First-principles data

At the r²SCAN level, the Pt(Ni) defect in tetragonal SrVNiAs2 (space group I-4m2) (1 of 5 replaced) shows a ΔE_sub of -0.3 eV.
At the BEEF-vdW level, Sb substituting for Sn (site 2 of 3) in Ir5Sn7 (space group I4mm) (1 in 21) (remark: doubtful: it includes the strain energy of another functional's geometry) shows a ΔE_sub of 0.0 eV.
According to r2SCAN+rVV10, the C(N) defect in tetragonal La2PtN2 (space group I4/mmm) (1 of 10 replaced) has a ΔE_sub of 3.1 eV.
According to OFR2, the Pb(Ti) defect in Cr3Si-type Ti3Pt (1 of 24 replaced) (remark: doubtful: it includes the strain energy of another functional's geometry) has a ΔE_sub of 1.1 eV.
At the HSE06 level, the S(P) defect (next to 2 Ga and 2 In) in orthorhombic In2GaAlP4 (space group Amm2) (1 of 24 replaced) (remark: doubtful: it includes the strain energy of another functional's geometry) shows a ΔE_sub of 0.7 eV.
According to r²SCAN, the Mo(W) defect (next to 8 V) in trigonal V5W4 (space group P-3m1) (1 of 16 replaced) has a ΔE_sub of -0.1 eV.
At the r²SCAN level, the Hg(In) defect (site 2 of 3) in monoclinic YSc3In3N7 (space group Cm) (1 of 9 replaced) shows a ΔE_sub of 3.4 eV.
At the LDA level, the Hg(Ga) defect in orthorhombic Sr5Au2Ga (space group Fmmm) (1 of 4 replaced) (remark: doubtful: it includes the strain energy of another functional's geometry) shows a ΔE_sub of -0.6 eV.
At the rVV10 level, the In(Sn) defect in monoclinic ZrSnS2Se2 (space group C2/m) (1 of 6 replaced) shows a ΔE_sub of 0.2 eV.
At the r2SCAN+rVV10 level, Ni substituting for Pt in LaPtPdIn (space group P-6m2) (1 in 8) shows a ΔE_sub of 1.5 eV.
At the r2SCAN+rVV10 level, the Cd(In) defect (site 2 of 3) in monoclinic In3Ga3AlSb7 (space group Cm) (1 of 9 replaced) shows a ΔE_sub of 0.5 eV.
At the PBEsol level, Ge substituting for Sb (site 2 of 4) in GaAl2PSb2 (space group P1) (1 in 8) shows a ΔE_sub of 0.5 eV.